We ran DFT-r2SCAN on interstitial-type O defect near the boundary of non-crystalline HfO2 on non-crystalline InGa3Zn2O8 (1.1 Å from interface 1 on the a-InGa3Zn2O8 side, q = +2: 1 Hf + 1 O neighbours, q = -2: 1 Ga + 1 Hf + 1 In neighbours) (remark: one site in one model; a metastable level in HSE06; the glass itself may hold the carrier; includes a wider rearrangement of the stack; not converged with the cell's size; the same calculation in HSE06 missed its lab check) and found that its transition level above valence band of amorphous InGa3Zn2O8 (0/-1) is 1.17 eV and its transition level above valence band of amorphous InGa3Zn2O8 (-1/-2) is 0.42 eV.